First-principles data

When Y2ScMg (No. 123) is calculated with r2SCAN, the C11 is 72.2 GPa, the C12 is 24.0 GPa, the C13 is 38.7 GPa, the C33 is 46.5 GPa, the C44 is 45.2 GPa and the C66 is 32.3 GPa.
When Ni5(SeO3)4Br2 (P-1) is calculated with r2SCAN+U, the C45 is 3.1 GPa, the C46 is 0.6 GPa and the C56 is 2.5 GPa.
We ran r2SCAN+rVV10 on (ClO2)SbF6 (No. 13) and found that its C44 is 10.3 GPa, its C55 is 8.7 GPa, its C66 is 10.6 GPa, its C15 is -3.8 GPa, its C25 is -2.5 GPa and its C35 is 0.3 GPa.
We ran r2SCAN on Zr3Co2Zn3 (P-62m) and found that its C11 is 155 GPa, its C12 is 94.3 GPa, its C13 is 96.2 GPa, its C33 is 154 GPa and its C44 is 59.5 GPa.
When Ca4AgAl3 (No. 25) is calculated with r2SCAN, the C44 is 29.7 GPa, the C55 is 21.6 GPa and the C66 is 34.7 GPa.
We ran r2SCAN on Sr2Pt(OH)8 (No. 14) and found that its C44 is 34.8 GPa, its C55 is 29.3 GPa, its C66 is 31.4 GPa, its C15 is 2.4 GPa, its C25 is 2.5 GPa and its C35 is 6.8 GPa.
When SrAuZn2Al (No. 107) is calculated with r2SCAN, the C11 is 108 GPa, the C12 is 24.7 GPa, the C13 is 60.9 GPa, the C33 is 89.4 GPa, the C44 is 25.5 GPa and the C66 is 15.8 GPa.
We ran r2SCAN+U on KNa2FeO3 (Pnma) and found that its C44 is 33.7 GPa, its C55 is 35.1 GPa and its C66 is 27.3 GPa.
We ran r2SCAN+rVV10 on Cr2Te2Se (No. 166) and found that its C11 is 106 GPa, its C12 is 26.0 GPa, its C13 is 19.5 GPa, its C33 is 36.6 GPa, its C44 is 16.0 GPa and its C14 is -6.7 GPa.
We ran r2SCAN on CaZn(CO3)2 (R-3) and found that its C15 is -14.1 GPa.
We ran r2SCAN on Sc6As3P2Se (No. 12) and found that its C46 is -7.9 GPa.
We ran r2SCAN on Sc2RhAl3 (No. 194) and found that its C11 is 216 GPa, its C12 is 59.1 GPa, its C13 is 68.9 GPa, its C33 is 251 GPa and its C44 is 97.5 GPa.
When MnHfV2O6 (No. 1) is calculated with r2SCAN+U, the C45 is 0.2 GPa, the C46 is 2.3 GPa and the C56 is -2.0 GPa.
When C5H8AgBrN2 (C2/c) is calculated with r2SCAN+rVV10, the C46 is 0.4 GPa.
When NdP3O9 (C2221) is calculated with r2SCAN, the C11 is 177 GPa, the C12 is 70.2 GPa, the C13 is 30.2 GPa, the C22 is 161 GPa, the C23 is 13.2 GPa and the C33 is 135 GPa.
When magnesium orthogermanate (No. 74) is calculated with r2SCAN, the C44 is 121 GPa, the C55 is 112 GPa and the C66 is 48.2 GPa.
We ran r2SCAN+U on CaMoO3 (No. 15) and found that its C11 is 256 GPa, its C12 is 112 GPa, its C13 is 156 GPa, its C22 is 266 GPa, its C23 is 126 GPa and its C33 is 271 GPa.
When SrSn3O4 (No. 190) is calculated with r2SCAN, the C11 is 57.2 GPa, the C12 is 36.2 GPa, the C13 is 21.6 GPa, the C33 is 137 GPa and the C44 is 35.0 GPa.
When CaAu12 (No. 139) is calculated with r2SCAN, the C11 is 174 GPa, the C12 is 107 GPa, the C13 is 114 GPa, the C33 is 123 GPa, the C44 is 25.6 GPa and the C66 is 11.2 GPa.
We ran r2SCAN on CuZnGe2O6 (C2/c) (remark: elastically unstable) and found that its C11 is 194 GPa, its C12 is 75.2 GPa, its C13 is 69.8 GPa, its C22 is 164 GPa, its C23 is 108 GPa and its C33 is 250 GPa.
When YRh6Ga5 (No. 65) is calculated with r2SCAN, the C44 is 71.1 GPa, the C55 is 74.6 GPa and the C66 is 82.7 GPa.
We ran r2SCAN on Pd3Au2Al2 (No. 12) and found that its C11 is 173 GPa, its C12 is 139 GPa, its C13 is 108 GPa, its C22 is 200 GPa, its C23 is 128 GPa and its C33 is 199 GPa.
We ran r2SCAN on LaYTi (No. 129) and found that its C11 is 82.3 GPa, its C12 is 23.4 GPa, its C13 is 26.8 GPa, its C33 is 58.5 GPa, its C44 is 29.9 GPa and its C66 is 27.9 GPa.
We ran r2SCAN on PrCo2As2 (I4/mmm) and found that its C11 is 234 GPa, its C12 is 55.5 GPa, its C13 is 82.4 GPa, its C33 is 116 GPa, its C44 is 78.4 GPa and its C66 is 71.2 GPa.
When C6H14ClNO6 (No. 4) is calculated with r2SCAN+rVV10, the C46 is -0.4 GPa.
We ran r2SCAN on WCr5 (No. 65) and found that its C11 is 302 GPa, its C12 is 89.5 GPa, its C13 is 41.4 GPa, its C22 is 297 GPa, its C23 is 36.6 GPa and its C33 is 349 GPa.
We ran r2SCAN on Ba2Pt7Al12 (P-6) and found that its C11 is 162 GPa, its C12 is 78.1 GPa, its C13 is 92.8 GPa, its C33 is 196 GPa and its C44 is 47.4 GPa.
When Mn2PtAuSb2 (No. 160) is calculated with r2SCAN, the C11 is 150 GPa, the C12 is 82.1 GPa, the C13 is 74.6 GPa, the C33 is 155 GPa, the C44 is 27.8 GPa and the C14 is -10.1 GPa.
When Ca2Ga2Si (No. 12) is calculated with r2SCAN, the C46 is -6.1 GPa.
We ran r2SCAN on CaPd2Sn (No. 194) and found that its C11 is 149 GPa, its C12 is 70.9 GPa, its C13 is 33.7 GPa, its C33 is 73.3 GPa and its C44 is 28.5 GPa.
We ran r2SCAN on BaCa2PdO5 (No. 71) and found that its C44 is 69.2 GPa, its C55 is 75.0 GPa and its C66 is 41.1 GPa.
We ran r2SCAN+rVV10 on MnCr2Te6 (No. 12) and found that its C44 is 17.0 GPa, its C55 is 12.3 GPa, its C66 is 20.1 GPa, its C15 is 1.8 GPa, its C25 is 3.0 GPa and its C35 is 9.7 GPa.